Simulation summary

Compound & Symmetry & Functional & Permittivity at 633 nm (ε1) & Permittivity at 633 nm (ε2) \\
\hline
La$_{12}$Ni$_6$Te (lanthanum nickel telluride) & Im$\bar{3}$ & r2SCAN meta-GGA & -2.9 & 17 \\
CuSi (copper silicide) & Immm & r2SCAN meta-GGA & -5.6 & 19 \\
intermetallic Hf$_2$MoPt & Fm$\bar{3}$m & r2SCAN meta-GGA & -1.5 & 25 \\
La2Cu3InGa4 & P-4m2 & r2SCAN meta-GGA & -2.3 & 19 \\
GdC2 & I4/mmm & r2SCAN meta-GGA & -5.1 & 3.9 \\
Fe2Rh3Pt2 & Cmmm & r2SCAN meta-GGA & -19 & 31 \\
ZnGaSn2 & R3m & r2SCAN meta-GGA & -25 & 21 \\
intermetallic ScMg$_2$Ni & Cmcm & r2SCAN meta-GGA & -4.9 & 18 \\
La$_8$Ga$_2$Si (lanthanum gallium silicide) & C2/m & r2SCAN meta-GGA & -6.9 & 26 \\
intermetallic MgNbCo$_2$ & Fm$\bar{3}$m & r2SCAN meta-GGA & 9.6 & 31 \\
Sr2Au6GaSi & R-3m & r2SCAN meta-GGA & -8.9 & 14 \\
MgZrPt2Zn2 & P-3m1 & r2SCAN meta-GGA & -4.6 & 17 \\
La2Ir3AgGa4 & P-4m2 & r2SCAN meta-GGA & -0.78 & 17 \\
intermetallic Ca$_2$MgGa$_3$ & Cm & r2SCAN meta-GGA & 2.7 & 31 \\
intermetallic LaCu$_6$Zn$_6$ & Immm & r2SCAN meta-GGA & -13 & 16 \\
Sr3Rh2Zn9 & Immm & r2SCAN meta-GGA & -9.7 & 15 \\